Simulation summary

Compound; Method; Shortest bond from adsorbate Nb to surface Si [Å]; Shortest bond from adsorbate Nb to surface Nb [Å]; Shortest bond from adsorbate F to surface Si [Å]; Shortest bond from adsorbate F to surface Nb [Å]; Longest Nb-F bond length within the adsorbate [Å]
NbF5 adsorbed on Si-terminated NbSi2(10-12); rev-vdW-DF2; 2.70; 2.92; 1.71; 2.29; 2.40